At the hybrid DFT (HSE06) level, a single Ga-for-B substitution adjacent to adsorbed atomic hydrogen in a monolayer of hexagonal BN in vacuum (remark: depends on the cell's size; a lower bound, as the guest's own compounds aren't counted; not checked against measurements) shows a formation energy when neutral (B-rich, with Ga from solid Ga and H from H2 gas) of 4.73 eV and a formation energy when neutral (N-rich, with Ga from solid Ga and H from H2 gas) of 2.06 eV.
According to hybrid DFT (HSE06), As on Se's site in free-standing monolayer 1T-SnSe2 (remark: not checked against measurements) has an E_f (q = 0) vs. solid As and solid Se of 1.94 eV.
According to rev-vdW-DF2, Sb on S's site in free-standing monolayer 1T-PtS2 (remark: a lower bound, as the guest's own compounds aren't counted; not checked against measurements) has a formation enthalpy of the neutral defect in the Pt-rich limit, with the Sb chemical potential set by solid Sb of 0.74 eV and a formation enthalpy of the neutral defect in the S-rich limit, with the Sb chemical potential set by solid Sb of 1.24 eV.
According to r²SCAN+rVV10, Hf substitution at Mo paired with a neighbouring H adatom, free-standing 2D 2H-MoSe2 (remark: the same atoms are lower as another defect; a lower bound, as the guest's own compounds aren't counted; not checked against measurements) has a ΔEf(D⁰) for Mo-rich growth, with hcp Hf and H2 gas as the Hf and H reservoirs of -0.16 eV and a ΔEf(D⁰) for Se-rich growth, with hcp Hf and H2 gas as the Hf and H reservoirs of -2.20 eV.
At the r²SCAN+rVV10 level, vanadium on Mo's site in free-standing monolayer MoSi2N4 (remark: not checked against measurements) shows an E_form (neutral) relative to body-centered cubic V and Mo of -0.08 eV.
At the hybrid DFT (HSE06) level, an adatom of Al on free-standing monolayer SnS (puckered) (remark: not checked against measurements) shows an E_form (neutral, fcc Al reference) of 1.84 eV.
At the hybrid DFT (HSE06) level, F_S point defect in a free-standing Cairo-pentagonal PdS2 monolayer (remark: a hybrid suits the metal reservoir poorly; a lower bound, as the guest's own compounds aren't counted; not checked against measurements) shows a formation energy in charge state 0, S-rich conditions, with F in equilibrium with F2 gas of -0.36 eV and a formation energy in charge state 0, Pd-rich conditions, with F in equilibrium with F2 gas of -1.00 eV.
According to rev-vdW-DF2, interstitial W inside the layer in free-standing monolayer 2H-MoS2 (remark: the same atoms are lower as another defect; not checked against measurements) has a neutral defect formation energy referenced to bcc W of 4.75 eV.